Calculated properties

C8H8Cl2N4Pd [P-1]
functional: r²SCAN+rVV10
⟨q$_{Bader}$⟩(Pd): 0.75 e
⟨q$_{Bader}$⟩(C): 0.26 e
⟨q$_{Bader}$⟩(N): -0.69 e
⟨q$_{Bader}$⟩(H): 0.13 e
⟨q$_{Bader}$⟩(Cl): -0.56 e

Pd-Pt-Al compound PdPtAl$_{2}$ [P2$_{1}$]
functional: r2SCAN
⟨q$_{Bader}$⟩(Pd): -1.59 e
⟨q$_{Bader}$⟩(Pt): -2.48 e
⟨q$_{Bader}$⟩(Al): 2.03 e